Computed values

Calculations on GeSn10C [P3m1] with r2SCAN+SOC yield a cell volume per atom of 31.0 Å³/atom.
Calculations on Al2InAu3 [P4/mmm] with DFT-PBEsol yield a theoretical band gap of 0.00 eV.
Calculations on Sn3GeO8 [P-4m2] (external pressure of 10 GPa) with DFT-PBEsol (remark: without LO-TO splitting) yield an ω_max(Γ) of 829 1/cm.
Calculations on AgAuPdY [I-4m2] with r2SCAN+SOC yield a heat of formation of -0.64 eV per atom.
Calculations on NiNa2Br5 [I4mm] with SevenNet-l3i5 (machine-learned potential) (remark: doubtful: it relaxed to a cell whose proportions differ from the given one's by over 8%) yield a cell volume per atom of 31.7 Å³/atom.
Calculations on Au2RbCsO4 [Amm2] with optPBE-vdW yield a cell volume per atom of 23.7 Å³/atom.
Calculations on Nb5TaN6 [P-6] with PET-OMat-S (machine-learned potential) yield a transverse elastic wave velocity in the polycrystal of 4.317 km s⁻¹ and a Debye temperature derived from elastic moduli of 629.8 K.
Calculations on ZnPbPAs [R3m] with PET-OMAD-S (machine-learned potential) (remark: metallic, and in good metals electrons carry most of the heat; the lattice part leaves out scattering by electrons, so may be too high) yield a frequency of the lowest Γ-point optical mode (negative values denote imaginary frequencies) of 36.16 1/cm, an average lattice thermal conductivity at 300 K of 7.074 W/(m K), a κ_lat ⊥ c at 300 K of 8.711 W/(m K), a phonon thermal conductivity along the c-axis at 300 K of 3.799 W/(m K) and a lattice thermal conductivity (κxx + κyy + κzz)/3 at 300 K with one isotope per element of 7.235 W/(m K).
With DFT-r2SCAN, we obtain for SnNi6Ta [P4/mmm] a heat of formation of -0.24 eV per atom.
Calculations on half-Heusler TaFeSb [F-43m] (+2.4% biaxial strain in the (111) plane, other dimensions held) with r2SCAN+rVV10 yield an energy difference ΔE with respect to the unstrained lattice of 25.54 meV atom⁻¹ and an average in-plane stress (tensile positive) of 9.381 GPa.
With PET-MAD-S 1.6 (machine-learned potential), we obtain for Sn2GeSi [Cm] (remark: without LO-TO splitting) an ω_max(Γ) of 249 1/cm.
Calculations on AlYCO [R-3m] with SOGGA11 yield a cell volume per atom of 13.4 Å³/atom.
Calculations on antifluorite Mg2Ge [Fm-3m] with DFT-PBEsol yield an aggregate compressional wave velocity VP of 5.950 km s⁻¹, a transverse elastic wave velocity in the polycrystal of 3.713 km s⁻¹ and a Debye temperature derived from elastic moduli of 438.5 K. In the lab, Mg2Ge (Fm-3m) shows a Debye temperature of 363 K (300 K).
Calculations on Zn3AuCdRh [I4/mmm] with DFT-r2SCAN yield a mass per unit volume of 10.96 g/cm3, a ⟨dNN⟩ of 2.673 angstrom, a lattice parameter a of 4.339 angstrom, a c-axis length of 19.59 angstrom, an average bond length from Au to its 14 closest atoms of 2.950 angstrom and an average bond length from Cd to its 14 closest atoms of 2.946 angstrom.
Calculations on In3Se2S2 [C2/m] (-4.5% biaxial strain in the (001) plane) with DFT-r2SCAN yield a lattice parameter a of 12.33 angstrom, a cell length b of 3.711 angstrom, a c-axis length of 7.021 angstrom, a mass per unit volume of 5.918 g/cm3, a ⟨dNN⟩ of 2.654 angstrom and a minimum first-shell distance around In of 2.642 angstrom.
Calculations on Si5C2Ge2Sn [R3m] with vdW-DF3-opt1 yield a DOS within ~0.2 eV of EF of 0.269 states/eV per atom.